Calculations on the band of the Si-O stretch of OH bonded to Si (mixed with the bend of OH bonded to Si; motion of the slab's own bonds; the lower in wavenumber of 2 such; one mode per cell) at the reacting site after the step O-H* + Hf(MeCp)2Me(OMe) → O-Hf(MeCp)Me(OMe)* + MeCpH on OH-terminated α-cristobalite SiO2(101) with 4.9 single Si-OH groups per nm² (in-plane cell area of 1.6 nm²) with r2SCAN+rVV10 (remark: the product may have lower forms) yield an average length of the bonds undergoing the stretching vibration of 1.628 Å, a Cartesian IFC between the bonded atoms in the bond direction of 26.3 eV/Å² and a share of the assigned vibration in the band of 54 %.